First-principles data

r²SCAN+D3(BJ) run on trigonal HfP₂O₆F₂ (space group P3̄m1, #164) (remark: without LO-TO splitting) finished: top optical phonon = 1168 cm⁻¹
PBEsol+DMFT run on orthorhombic Y₂MnFe₃Al₄C₂ (space group Fmmm, #69) finished: largest lasting moment of a d shell in the paramagnet = 0.579 μB, largest instantaneous moment of a d shell = 1.947 μB, mass enhancement of the quasiparticles = 1.422
DFT-PBEsol run on BaZnO2 (space group P3121) finished: lowest optical phonon at the zone centre (negative if imaginary) = 69.27 cm⁻¹, mean electronic relative permittivity = 4.267, long-wavelength refractive index (mean over directions) = 2.066, birefringence (extraordinary less ordinary index) = 0.010
hybrid DFT (HSE06) run on tetragonal SrZn₂AgGa (space group I4mm, #107) finished: density of states within about 0.2 eV of the Fermi level = 0.432 states/eV per atom
DFT-PBEsol run on In4AsPBi2 (space group I-4) finished: transverse speed of sound in a polycrystal = 1.802 km/s, elastic Debye temperature = 189.3 K
DFT (LDA) run on hexagonal LaAu₃Cu₂ (space group P6/mmm, #191) finished: density of states within about 0.2 eV of the Fermi level = 0.684 states/eV per atom
DFT (LDA) run on InAl2NAs2 (space group P3m1) finished: energy of formation = -0.46 eV per atom
hybrid DFT (HSE06) run on rock-salt MgSe (space group Fm-3m), -4.5% uniaxial strain along [111], other dimensions held finished: calculated smallest direct gap = 3.525 eV [experimental value: unstrained MgSe (zinc blende, F-43m): band gap 4.05 eV (300 K)]
HSEsol run on tetragonal TaPt (space group P4/mmm, #123) finished: density of states within about 0.2 eV of the Fermi level = 0.368 states/eV per atom, mean Fermi velocity = 8.891 10⁵ m/s
DFT-PBEsol run on CaAgI5Br (space group P1), on the lattice of SrAgI5Br (remark: without LO-TO splitting) finished: top optical phonon = 162 cm⁻¹
DFT-PBEsol run on hexagonal Mo₂BSn (space group P6₃/mmc, #194) finished: lowest optical phonon at the zone centre (negative if imaginary) = 78.26 cm⁻¹, resistivity from phonons at 300 K (in the basal plane) = 29.30 μΩ cm, resistivity from phonons at 300 K (along c) = 38.91 μΩ cm, electron-phonon coupling constant λ = 0.624, electrons' mean free path at 300 K = 3.726 nm
hybrid DFT (HSE06) run on tetragonal CsRb₂KS₂ (space group P4̄m2, #115) (remark: doubtful: it includes the strain energy of another functional's geometry) finished: energy of mixing from Rb3KS2 and Cs3KS2 in the P-4m2 structure = 2.062 meV/atom